DFT results

formula; space group; functional; result
LaRhAs; P-6m2; r²SCAN; "spectral extent of optical hyperbolicity 0.18 eV; mean ε2 over 800–2500 nm (interband only, no Drude term) 19"
TaSb2; I4/mcm; r²SCAN; ΔH_f -0.06 eV atom⁻¹
Sr2PdIrO6; C2/m; r²SCAN; "NN Ir–O separation 1.89 angstrom; NN Pd–O separation 2.00 angstrom; NN Sr–O separation 2.46 angstrom"
Co4InGe6; I-42m; r²SCAN; calculated electronic band gap 0.00 eV